Compound & Symmetry & System & Theory & Remark & Result \\
\hline
Pb7STe6 & P-1 & point defect Al_Pb (site 4 of 4), 1 in 14 & r²SCAN+SOC & doubtful: it includes the strain energy of another functional's geometry & substitution energy -0.18 eV \\
(110)-oriented Ca2Sr3Ba4 surface & C2/m & 12.5 Å film & r²SCAN+SOC & - & surface energy 0.39 J/m2 \\
RuAgO4 & C2/c & neutral O vacancy (site 2 of 2), 24-atom cell & r2SCAN & - & density of states within about 0.4 eV of the Fermi level 0.526 states/eV per atom \\
auricupride (Cu3Au) & - & point defect Fe_Au, 1 in 8 & r2SCAN & - & lattice constant a 3.720 Å; mean distance from the doped site to its 12 nearest neighbours 2.576 Å; change in volume per atom -1.099 % \\
B6C & R-3m & point defect Ge_C, 1 in 8 & r2SCAN & - & lattice constant a 5.569 Å; lattice constant c 12.23 Å; mean distance from the doped site to its 3 nearest neighbours 2.012 Å; change in volume per atom 1.115 % \\
(11-20)-oriented CuPdSr2As2 surface & P-6m2 & 4.2 Å film & HSE06 & - & work function 3.71 eV \\
Sn2SSe3 & P1 & point defect As_Se (site 5 of 6), 1 in 12 & PBEsol+D3(BJ) & doubtful & calculated widest gap near the Fermi level 0.278 eV \\
(110)-oriented Pt3Fe2Mo surface & P4/mmm & 5.7 Å film & LDA & doubtful: it includes the strain energy of another functional's geometry & surface energy 3.14 J/m2 \\
(11-20)-oriented Al4NP3 surface & R3m & 7.4 Å film & HSE06 & - & electron affinity 3.85 eV \\
(10-10)-oriented GaZnAu4Sc2 surface & R-3m & 4.0 Å film & r2SCAN & - & mean distance to the nearest neighbour 2.689 Å; distance between the film's outermost nuclei 3.146 Å; shortest distance between two atoms 2.589 Å \\
KSr2InBr6 & R3 & neutral K-on-Sr antisite (site 2 of 2), 30-atom cell & vdW-DF-cx & - & net spin moment of the cell 1 μB; largest spin moment on one atom 0.380 μB \\
ZrNaRb2OF5 & I4mm & neutral point defect Na_Rb, 30-atom cell & DD-r²SCANH & - & calculated widest gap near the Fermi level 9.239 eV; calculated gap between filled and empty levels 9.239 eV \\